Computed values

r2SCAN on HSE06 geometries gives La on Hf's site next to La on Hf's site in monoclinic HfO2 (space group P21/c) (charge -1, spin 1/2, about C1 symmetry, nucleus: Hf with 7 O at 2.05 to 2.24 Å, 2.15 Å from the atom with the most spin) (remark: this charge is never the stable one; the isotropic part lacks core polarization) a ¹⁷⁷Hf Fermi contact hyperfine interaction of -18.3 MHz and a ¹⁷⁷Hf anisotropic hyperfine parameter b (A∥ = a + 2b) of -0.64 MHz.